Computed values

Fe(C4H4N8)(SCN)2·2H2O (space group P-1, No. 2); r²SCAN+rVV10; mean atoms-in-molecules (AIM) charge on Fe 1.41 e; mean atoms-in-molecules (AIM) charge on C 0.89 e; mean atoms-in-molecules (AIM) charge on O -1.19 e; mean atoms-in-molecules (AIM) charge on N -0.78 e; mean atoms-in-molecules (AIM) charge on H 0.40 e; mean atoms-in-molecules (AIM) charge on S 0.15 e
ferrous molybdate (FeMoO4) (space group C2, No. 5); r²SCAN+U; total magnetic moment per atom 0.00 μ_B/atom